Calculated properties

Calculations on orthorhombic SnGaTlSe3 [Cmcm] with r2SCAN+rVV10 yield an asymmetry parameter η of the Sn EFG tensor of 0.17.

With r2SCAN meta-GGA, we obtain for tetragonal Ni12CoSb3 [P4/mmm] an asymmetry parameter η of the Co EFG tensor of 0.00.

Calculations on tetragonal Ir5RuMg2B2 [P4/mbm] with r2SCAN meta-GGA yield an asymmetry parameter η of the B EFG tensor of 0.09.

With r2SCAN meta-GGA, we obtain for hexagonal In4Ir2La3 [P-6] an asymmetry parameter η of the La EFG tensor of 0.39.